Simulation summary

Calculations on Fe1 Lu2 O6 Zn1 (R3̄) with PBEsol yield a density of states within about 0.2 eV of the Fermi level of 0.536 states/eV per atom, a spin polarisation near the Fermi level of -100 %, a shear modulus (Hill average) of 48.85 GPa, a Young's modulus (Hill average) of 131.7 GPa, an elastic constant C11 of 284.8 GPa and an elastic constant C12 of 157.2 GPa. Calculations on Ga3 Sc1 Se4 Te2 (C2) with HSE12s yield a density of states within about 0.4 eV of the Fermi level of 0.199 states/eV per atom. With r2SCAN, we obtain for ordered Al₀.₅Ga₀.₅Sb (R3m) (SL with (m, n) = (2, 2)) a volume of 29.2 Å³/atom. Calculations on ordered Cd₀.₆Hg₀.₄S (R3m) with r2SCAN yield a lowest optical phonon at the zone centre (negative if imaginary) of 19.89 cm⁻¹. Calculations on zinc-blende CdS with WC yield a calculated band gap of 0.98 eV. As measured, it has a band gap of 2.42 eV (sphalerite, 298 K). With BEEF-vdW, we obtain for Ca2 Nb1 O6 Sc1 (Fm3̄m) a formation energy of -3.10 eV/atom. With PBEsol, we obtain for Mo1 Pt3 (Pmmn) ((100) plane strained biaxially by +1.6%) a lowest optical phonon at the zone centre (negative if imaginary) of 82.77 cm⁻¹. With PBEsol, we obtain for Cd3 Hg3 S5 Se1 (P3m1) a lowest optical phonon at the zone centre (negative if imaginary) of 18.42 cm⁻¹, a mean lattice thermal conductivity at 300 K of 1.385 W/(m K), a lattice thermal conductivity across the c axis at 300 K of 1.734 W/(m K) and a mean lattice thermal conductivity at 300 K with a single isotope of each element of 1.415 W/(m K).